hafnon (hafnium orthosilicate), F–La complex (F_O–La_Hf), charge state 0 by r2SCAN (remark: such values missed their lab check, which had only other elements; the frozen core may make Hf's shifts 10 to 20% too large) => Hf 4f EB(defective) − EB(pristine) in the initial-state picture for an atom 3.0 Å from the defect centre 0.29 eV
baddeleyite-type hafnia, N–Sr complex (N_O–Sr_Hf), q = -1, 3-fold coordinated O site, host O–Hf bond lengths 2.04–2.14 Å by r2SCAN (remark: such values missed their lab check, which had only other elements; the frozen core may make Hf's shifts 10 to 20% too large) => Hf 4f EB(defective) − EB(pristine) in the initial-state picture for an atom 2.4 Å from the defect centre -0.58 eV, Hf 4f EB(defective) − EB(pristine) in the initial-state picture for an atom 2.6 Å from the defect centre -0.38 eV, Hf 4f EB(defective) − EB(pristine) in the initial-state picture for an atom 3.5 Å from the defect centre -0.06 eV
ordered Hf0.5Zr0.5O2 [Pc, monoclinic], La–N complex (La_Zr–N_O), polar orthorhombic phase, alternating Hf/Zr (001) layers, charge state 0, O site coordinated by 2 Zr (2.04–2.16 Å) and 1 Hf (2.13 Å) by r2SCAN (remark: such values missed their lab check, which had only other elements; the frozen core may make Hf's shifts 10 to 20% too large) => Hf 4f EB(defective) − EB(pristine) in the initial-state picture for an atom 2.7 Å from the defect centre -0.18 eV, Hf 4f EB(defective) − EB(pristine) in the initial-state picture for an atom 5.0 Å from the defect centre 0.32 eV